Computed values

Compound & Symmetry & Case & Method & Remark & Result \\
\hline
Ni & Fm$\bar{3}$m & Cd solute atom at the (100) surface, one terrace-adsorbed Cd atom per 7.3 Å of ledge, on an unreconstructed vicinal (9 $\bar{1}$ 1) face with ledges along [011] and terraces 11.0 Å across & r2SCAN+rVV10 on rescaled PBEsol geometries & - & magnetic moment of Cd 0.0 μB \\
interstitial oxygen impurity just beneath the (111) face of palladium & - & O in its lowest-energy position at 2.15–4.3 Å depth, 1.7 atoms nm⁻² & BEEF-vdW on rescaled rev-vdW-DF2 geometries & the same calculation in rev-vdW-DF2 missed its lab check on pure metals & absorption energy (O taken from gaseous H2O minus H2, negative if exothermic) 2.96 eV; energy relative to O on the surface 1.81 eV \\
SiCl$_{3}$CH$_{3}$* → SiCl$_{2}$CH$_{3}$* + Cl* on Si-terminated HfSi(210) (b < c < a) & - & - & harmonic transition-state theory on RPBE//rev-vdW-DF2 & - & log10 of the backward rate constant in s⁻¹ (300 °C, per site at unit coverages) -4.4; log10 of the reaction probability per collision from the gas (300 °C) -9.4 \\
α-quartz SiO$_{2}$ & P3$_{2}$21 & substitutional Zn on the Si site ($\mathrm{Zn_{Si}}$), charge -1, spin 1/2, about C2 symmetry, nucleus: O with 2 Si at 1.60 to 1.62 Å, 2.59 Å from the atom with the most spin, mean of 2 alike & DD-PBE0 on HSE06 geometries & - & isotropic ¹⁷O hyperfine coupling a -5.04 MHz; axial ¹⁷O hyperfine coupling b (A∥ = a + 2b) -1.64 MHz; quadrupole coupling eQVzz/h of ¹⁷O -5.37 MHz; net spin on the atom (in its Voronoi cell) 0.008 electrons \\
NiSi2 & Fm-3m & F migration by the interstitial mechanism, path: the lowest for long-range travel & GGA-PBEsol & not checked against measurements & lowest principal value of the saddle's elastic dipole less the ground state's orientation average (positive if it expands the crystal) -1.7 eV; middle principal value of the saddle's elastic dipole less the ground state's orientation average (positive if it expands the crystal) 8.9 eV; highest principal value of the saddle's elastic dipole less the ground state's orientation average (positive if it expands the crystal) 15.4 eV \\
indium zinc oxide (amorphous, 2 In per 1 Zn) & - & In atom (bonded to 5 O; to 6 O without the defect; 3.55 Å from the defect) at interstitial H (charge +1; as a hydroxyl; nearest metals In at 2.4 Å, In at 2.7 Å, In at 2.8 Å, In at 2.9 Å and In at 3.3 Å) & r²SCAN & not checked against measurements; a learned potential made the glass; without the cell's charged background, about 0.2 eV higher per unit of positive charge; with the core hole its sign may differ & initial-state In 1s binding-energy shift (relative to its element's mean in the defect-free film) -0.05 eV; initial-state In 1s binding-energy shift (relative to the same atom without the defect) 0.12 eV \\
amorphous HfO2 with 6.7 OH per nm² & - & reaction O-H* + HfI4 → O-HfI3* + HI at a full inhibitor layer of (dimethylamino)trimethylsilane (bound by SiMe3(NMe2) + H* → SiC3H9* + C2H7N; 2.5 per nm²), less one molecule per cell,, 1.19 nm² cell, gas at 10 Pa & transition-state theory on r2SCAN+rVV10 & not checked against measurements; a higher saddle may lie on the way; a lower path may exist; from a constrained structure, not a true saddle; one patch of a glass that a learned potential made; the rate leaves out the wait in a deeper state, so may be far too fast; the top may be a constrained point on the way into the layer; with estimated vibrations & log10 of the net rate per site in s⁻¹, ignoring competing reactions (150 °C) 2.8; log10 of the net rate per site in s⁻¹, ignoring competing reactions (250 °C) 2.3; log10 of the net rate per site in s⁻¹, ignoring competing reactions (350 °C) 1.7 \\
ZnInGaO$_{4}$ & R3m & substitutional Ge on the Ga site ($\mathrm{Ge_{Ga}}$) & HSE & a further charge may be stable; this method missed its lab check & highest stable charge 1 e; lowest stable charge 0.00 e \\
sinoite (Si$_{2}$ON$_{2}$) & - & Co interstitial ($\mathrm{Co_{i}}$) & r²SCAN & - & distance from the Co atom to its nearest neighbour, O (charge +1) 2.09 Å; distance from the Co atom to its nearest neighbour, N (charge 0) 2.03 Å; distance from the Co atom to its nearest neighbour, N (charge -2) 1.97 Å; distance from the Co atom to its nearest neighbour, N (charge -3) 1.97 Å \\
interstitial H in non-crystalline In-Ga oxide of metal ratio In:Ga = 1:5 & - & - & HSE06 (relaxed in HSE06) & a learned potential made the glass; not checked against measurements; leaves out levels buried in the valence band; some of its traps are shallow in r2SCAN, and may ionise in a larger cell & standard deviation over sites of the filled Kohn-Sham defect level (charge -1, as a hydroxyl beside two trapped electrons) 0.33 eV \\
the aqueous cleavage of the Si-Si bond of SiH(OH)-Si on an edge of a ten-atom cage cut from silicon and capped with H, as on a (100) face (a cluster model of silicon) by F⁻ & - & 3 further explicit waters, etchant at 1 mol/L, associative path & ωB97M-V/C-PCM//B3LYP-D4 & this method missed its lab check; the change with temperature is unreliable & log10 of the Eyring rate per bond in s⁻¹ (80 °C, 1 mol/L of etchant) 4.6 \\
the reaction RuOF* → RuO* + F* on Ru(0001) & - & - & rev-vdW-DF2 & this method missed its lab check & activation barrier from the adsorbed reactant 0.83 eV \\
an O vacancy near the interface of amorphous Al2O3 on amorphous InGaZn4O7 & - & 3.0 Å into the amorphous Al2O3 from interface 1, at a site bonded to 3 Al & HISS & one site in one model; one charge is only metastable; the defect moves or rebonds away from this site; includes a wider rearrangement of the stack; not converged with the cell's size; a lower structure may be missing; the same calculation in HSE06 missed its lab check & transition level above valence band of amorphous InGaZn4O7 (+2/+1) 5.68 eV \\
an O vacancy near the interface of Al2O3 on GaN(0001) & - & 2.7 Å into the amorphous Al2O3 from interface 1, the Ga face, (0001), of GaN against Al2O3, at a site bonded to 3 Al, Fermi level at the VBM of GaN, against O2 molecules & HSE & one site in one model; the carrier is trapped on other atoms nearby; not converged with the cell's size; not checked against measurements & formation energy (charge +1) 3.43 eV \\
4H-SiC & P63mc & Mn on Si's site, 4H polytype, quasi-cubic (k) Si site, charge -2, 5 unpaired electrons, no free-carrier scattering, 1e20 defects/cm³ & PBEsol (partly with r2SCAN force constants) + T-matrix and Boltzmann transport & the same calculation in r2SCAN missed its lab check on dopants that give free carriers; the defect's scattering is probably a little low; leaves out scattering by the defect's spin or reorientation & mean phonon-defect scattering rate (2 THz) 0.25 ns⁻¹; mean phonon-defect scattering rate (3 THz) 1.8 ns⁻¹; mean phonon-defect scattering rate (4 THz) 12 ns⁻¹; mean phonon-defect scattering rate (6 THz) 240 ns⁻¹; mean phonon-defect scattering rate (8 THz) 99 ns⁻¹; mean phonon-defect scattering rate (12 THz) 100 ns⁻¹ \\
near-interface oxygen vacancy in a-SiO$_{2}$/a-InGaZnO$_{4}$, structural model 2 & - & interface 1, depth 4.2 Å into a-InGaZnO$_{4}$, 3 gallium neighbors & HISS & one site in one model; includes a wider rearrangement of the stack; not converged with the cell's size; a lower structure may be missing; the same calculation in HSE06 missed its lab check & effective correlation energy U (charge +1) -1.19 eV \\
gas-phase reaction SiCl2(OiPr)2 → SiCl2(OiPr) + OiPr & - & - & a collision-limit estimate on ωB97M(2)//PBE0-D3(BJ) & not checked against measurements & log10 of an upper bound on the high-pressure rate constant in s⁻¹ (200 °C) -35.7; log10 of an upper bound on the high-pressure rate constant in s⁻¹ (300 °C) -25.8; log10 of an upper bound on the high-pressure rate constant in s⁻¹ (400 °C) -18.8 \\
monoclinic ZrO2 & P21/c & Al on Zr's site, charge +1, spin 1, about C1 symmetry, nucleus: O with 3 Zr at 2.15 to 2.23 Å, 2.6 Å from the atom with the most spin & HSE & a lower, rearranged state exists & principal ¹⁷O hyperfine value (smallest in size) 34.8 MHz; principal ¹⁷O hyperfine value (middle in size) 35.4 MHz; principal ¹⁷O hyperfine value (largest in size) -145 MHz; core-polarization part of the isotropic ¹⁷O hyperfine coupling 51.6 MHz \\
amorphous In-Ga oxide (In:Ga = 3:1) & - & In atom (bonded to 5 O and 1 H; to 6 O without the defect; 2.00 Å from the defect) at an O vacancy holding two H (charge +2; as one H on metal and a hydroxyl; the missing O was bonded to 3 In; nearest metals In at 1.8 Å, In at 2.2 Å, In at 2.3 Å, In at 3.7 Å and In at 3.7 Å) & r²SCAN & not checked against measurements; a learned potential made the glass; without the cell's charged background, about 0.2 eV higher per unit of positive charge; with the core hole its sign may differ & initial-state In 1s binding-energy shift (relative to its element's mean in the defect-free film) 0.46 eV; initial-state In 1s binding-energy shift (relative to the same atom without the defect) 0.63 eV \\
gaseous FeO2 & - & name: iron dioxide & ωB97X-D3(BJ) & a ground state's spin is unsure & harmonic wavenumber (mode 1 of 3 in ascending order) 302 cm-1; harmonic wavenumber (mode 2 of 3 in ascending order) 977 cm-1; harmonic wavenumber (mode 3 of 3 in ascending order) 999 cm-1 \\
substitutional P on Ni sites at the (011) twin boundary of MnP-type NiSi & - & Γ = 1/0.66 atoms/nm² & r²SCAN & not checked against measurements & segregation energy from a substitutional site in bulk NiSi (negative if bound) (most stable site) -0.43 eV \\
initially bare Cu(111), then modified (added H: 4.6 per nm²) & - & recoil ejection of H from the surface, kick along the outward normal to the H atom, which has 3 H-Cu bonds to the surface and is outermost, 0.66 nm² cell at 0 K, one trajectory after a recoil of 2.782 eV & r2SCAN molecular dynamics & - & greatest force pulling the H back 1.97 eV/Å; rise of the H at the greatest force 0.89 Å; angle of its flight from the normal (as the H comes clear) 1 degrees; kinetic energy of its lateral motion (as the H comes clear) 0.00 eV; kinetic energy of the slab (as the H comes clear) 0.01 eV; largest displacement in the slab (as the H comes clear) 0.03 Å \\
OH⁻-induced splitting of GeHF$_{2}$-SiH$_{3}$ (SiGe model cluster) at its Ge–Si bond under aqueous conditions & - & extra explicit waters: 3, etchant: 1 M, mechanism: associative & B3LYP-D4/C-PCM & this method missed its lab check; rough, as its top isn't a saddle; ωB97M-V's barriers for Ge and SiGe are far above those from measured etch rates & Gibbs energy rise at 25 °C (between the two points that set ωB97M-V's barrier) 146.7 kJ/mol \\
the reaction NH3* + F* → NH2* + HF* on Ir(111) & - & - & harmonic transition-state theory on r2SCAN+rVV10//rev-vdW-DF2 & the same calculation in rev-vdW-DF2 missed its lab check on barriers & log10 of the backward rate constant in s⁻¹ (300 °C, per site at unit coverages) 8.4 \\
amorphous MoO$_{3}$ with 4.1 OH/nm² (model of the native oxide on Mo) & - & reaction Hf(NMe2)4 → Hf(NMe2)3* + NMe2* (Hf(NMe2)4 = tetrakis(dimethylamido)hafnium) at a full inhibitor layer of aniline (bound by aniline + OH* → C6H6N* + H2O; 2.7 per nm²), 1.46 nm² slab cell, gas phase at 10 Pa & transition-state theory on rev-vdW-DF2//r2SCAN+rVV10 & not checked against measurements; a structure isn't fully relaxed; from a constrained structure, not a true saddle; its electronic state is in doubt; one patch of a glass that a learned potential made; with estimated vibrations & log10 of the rate constant of the reaction from the adsorbed state in s⁻¹ (250 °C) 8.2 \\
indium zinc oxide (amorphous, 1 In per 1 Zn) & - & O atom (neighbours Zn at 1.85 Å (which has 3 O), In at 2.09 Å (5 O), Zn at 2.10 Å (4 O), Zn at 2.22 Å (4 O); 2.76 Å from the defect) at an O vacancy (charge 0; the missing O was bonded to 2 In and 3 Zn; nearest metals Zn at 1.7 Å, In at 2.0 Å, Zn at 2.2 Å, Zn at 2.6 Å and In at 2.6 Å), broadening of 1 eV, energy axis shifted so the ZnO peak matches experiment & LAK with a full core hole on r2SCAN geometries & such values missed their lab check; a learned potential made the glass & onset of the O K-edge absorption (where the cross-section reaches 0.25 Mb) 531.43 eV; centroid of the O K-edge absorption (over 528 to 548 eV) 538.34 eV; peak energy of the O K-edge absorption (1st of 3 peaks) 533.5 eV; peak energy of the O K-edge absorption (2nd of 3 peaks) 537.0 eV; peak energy of the O K-edge absorption (3rd of 3 peaks) 546.5 eV \\
AuSn & P63/mmc & slip by 1/3[2-1-10] on (01-12), between atomic planes 1.50 Å apart & RPBE on r2SCAN geometries & not checked against measurements & unstable stacking fault energy (relaxed only along the normal) 425 mJ/m² \\
In$_{2}$Se$_{3}$ monolayer (α-In$_{2}$Se$_{3}$ type) & - & at -4% biaxial strain, in a form with sixfold metals and the middle anion centred (AbCaB), on the polar form's lattice & r2SCAN+rVV10 & not checked against measurements & energy relative to the polar form -62.20 meV per 5-atom cell \\
gas-phase reaction Si(NMe2)4 + NH3 → Si(NH2)(NMe2)3 + HNMe2 & - & - & PBE0-D3(BJ) & not checked against measurements; the barrier from the reactants' complex may be much higher & activation enthalpy at 298 K (one step, from separated reactants) 142.3 kJ/mol; activation entropy at 298 K and 1 bar (one step, from separated reactants) -163 J/(mol K) \\
a-Si$_{3}$N$_{4}$ surface at coverages of 4.3 nm⁻² for NH$_{2}$ and 4.3 nm⁻² for NH & - & etch step (*N)3Si(NH2) + HF(g) + HF(g) → (*N)3SiF + HF(g) + NH3(g) (HF replacing NH2, with a second HF as the proton's relay), at the Si atom initially coordinated to four N atoms at 1.72, 1.75, 1.77 and 1.77 Å, breaking the 1.72 Å bond, 1.16 nm² supercell & r2SCAN+rVV10 & one patch of a glass that a learned potential made; one site of one small amorphous model; the surface is metastable, as it has a lower form & highest occupied level of the slab (before the step, relative to vacuum) -4.52 eV; lowest unoccupied level of the slab (before the step, relative to vacuum) -0.78 eV \\
wurtzite AlN with Zn on 16.7% of the cation sites and Hf on 16.7% of the cation sites & - & stress-free, one quasi-random Al32Zn8Hf8N48 cell, single domain & r2SCAN+rVV10 & not checked against measurements & piezoelectric constant e33 2.11 C/m²; piezoelectric constant e31 -0.66 C/m²; piezoelectric constant e15 -0.30 C/m²; piezoelectric constant e31,f of a clamped film -1.64 C/m² \\
wurtzite AlN with 33.3% Gd on the cation sublattice & - & (0001) film, 0% biaxial strain, Al$_{32}$Gd$_{16}$N$_{48}$ SQS cell, homogeneous polarization switching via the h-BN-like structure & GGA-PBEsol & - & spontaneous polarization (half the charge switched along c) 107.1 μC/cm² \\